Calculated properties

At the DFT-PBEsol level, Ca3Ni2Ga4 (space group C2/m) shows a B0 of 58 GPa.